Computed values

ωB97M-V//ωB97X-D3(BJ) gives gaseous TiF3(NH3) (name: amminetrifluorotitanium) a change in the cation's energy on relaxing from the neutral's geometry of -0.73 eV.